When a La dopant on a Hf site (LaHf) in ferroelectric orthorhombic HfO2 (charge +2, spin 3/2, about C1 symmetry, nucleus: O with 3 Hf at 2.08 to 2.30 Å and 1 O at 2.26 Å, 2.79 Å from the atom with the most spin) is calculated with PBEsol on HSE06 geometries (remark: a lower, rearranged state exists; the ground state is unsure; the defect's images may have set the spin's place; the electron may be partly the host's own), the ¹⁷O isotropic hyperfine coupling constant is -10.1 MHz, the ¹⁷O anisotropic hfi parameter (A∥ − a)/2 is -21.5 MHz, the electric quadrupole interaction constant eQV_zz/h of O-17 is -6.22 MHz and the integrated spin magnetization in the atom's Voronoi volume is 0.420 electrons.

When the recoil ejection of SiF2(OH) from the surface of rearranged amorphous SiO2 with OH, then modified by adding 4.1 HF per nm² (outward momentum normal to the surface imparted to the entire SiF2(OH) moiety, attached via 1 Si–O bond with its Si lying 2.76 Å beneath the topmost atom, 1.45 nm² simulation cell, 0 K) is calculated with r2SCAN meta-GGA (remark: not checked against measurements; a learned potential made the glass), the rigid separation energy of neutral SiF2(OH) from the surface (no atoms relaxed) is 7.25 eV.

When an O atom (bonded to 1 In, 2 Ga and 1 Zn at 1.88 to 2.32 Å) in non-crystalline In–Ga–Zn oxide with [In]:[Ga]:[Zn] = 2:3:1 (defect-free quenched configuration #8) is calculated with r²SCAN with semicore states (remark: such values missed their lab check; a learned potential made the glass), the ¹⁷O QCC (C_Q) is 2.37 MHz.

We ran PBE0-D3(BJ) on r²SCAN+rVV10 geometries on the reaction Si-H + HCl → Si-Cl + H2 of one molecule with one Si-H bond in amorphous hydrogenated silicon carbonitride (a-SiCN:H) containing 21 at.% hydrogen (Si46N32C26H28 model) (mean of representative bonds, n = 3) (remark: barely checked against measurements; the glass is a bond-switching model; this glass's gap and easiest reactions may be those of defects; probably about 0.2 eV too low, to judge by coupled cluster on molecules; many such bonds gave no path) and found that its transition-state energy relative to the gas-phase molecule and pristine glass is 1.14 eV and its E_act with respect to the molecule's most favorable state next to the bond is 0.90 eV.

We ran r²SCAN with HSE06 band edges on a Pd dopant on a Si site (PdSi) in HfSiO4 (I4_1/amd, tetragonal) (remark: less sure for a partly filled d or f shell; an unsure finite-size correction; the host's gap may be too narrow) and found that its (3−/4−) transition level above the valence band is 5.73 eV and its (3−/4−) transition level below the conduction band is 1.51 eV.

We ran binary-encounter-Bethe (BEB) theory on G0W0 levels//ωB97X-D3(BJ) on gaseous Sn(SiCl3)Cl3 (name: trichloro(trichlorosilyl)tin) (remark: not checked against measurements) and found that its ionization rate constant Kiz for Maxwellian electrons at Te = 2 eV is 4e-16 m³/s, its ionization rate constant Kiz for Maxwellian electrons at Te = 3 eV is 4.2e-15 m³/s, its ionization rate constant Kiz for Maxwellian electrons at Te = 5 eV is 3.2e-14 m³/s and its ionization rate constant Kiz for Maxwellian electrons at Te = 10 eV is 1.8e-13 m³/s.

When a Cl atom (in ClF, which has no bond to the surface; bonded to F) of reacted ClF3 (split into ClF (with no bond to the surface) and 2 × F (on Si)) on (0001)-oriented 4H-SiC with all top-layer Si atoms capped 1:1 by H (1.02 nm⁻² coverage) is calculated with r²SCAN ΔSCF on r²SCAN+rVV10 geometries (remark: not checked against measurements; other products may be lower; less sure, as electrons probably drifted into a level that the hole pulls down; a charge-transfer final state, so the main line may lie higher), the Cl 2p3/2 BE shift from Cl with 3 bonded F neighbors in ClF3 vapor is -7.85 eV and the final-state component ΔE_final of the Cl 2p3/2 shift from Cl bonded to 3 F in ClF3 gas is -2.62 eV.

We ran r²SCAN-D4//ωB97X-D3(BJ) on the gas-phase dissociative ionization e⁻ + MnCp(C2Me2)(CO) → MnCp(C2Me2) + CO⁺ + 2 e⁻ (C2Me2: 2-butyne) (remark: not checked against measurements; a ground state's spin is unsure) and found that its 0 K thermochemical threshold energy is 14.86 eV.